Simulation summary

Task: estimate the ωB97M-V/SMD//B3LYP-D4 result for TS1 for Sc-N cleavage of Sc(OH)F(H$_{2}$O)-NHSc(OH)$_{2}$(H$_{2}$O) (ScN cluster model) by HF + H$_{3}$O⁺ in aqueous solution (3 further explicit waters, etchant at 1 mol/L, its parts already together, a path on which the metal first binds the new group; at this point: Sc-F forms).
Answer: Wiberg index of the scissile Sc–N bond to the leaving group 0.49, central Sc atomic charge (IAO) 1.46 e, intrinsic atomic orbital (IAO) charge of the departing nitrogen -1.00 e and Wiberg bond order of the Sc–F bond being formed 0.07

Q: What does ωB97M-V/SMD//B3LYP-D4 give for the intermediate for aqueous cleavage of the Sc-N bond in the ScCl$_{2}$(H$_{2}$O)-NHSc(OH)$_{2}$(H$_{2}$O) cluster model of ScN by HF in the presence of H$_{3}$O⁺ (3 further explicit waters, etchant at 1 mol/L, its parts already together, a path on which the metal first binds the new group; at this point: with the bond whole and a new group other than water on the metal)?
A: The Wiberg index of the scissile Sc–N bond to the leaving group is 0.47, the central Sc atomic charge (IAO) is 1.20 e, the intrinsic atomic orbital (IAO) charge of the departing nitrogen is -0.99 e and the Sc-F Wiberg bond order (new bond) is 0.52.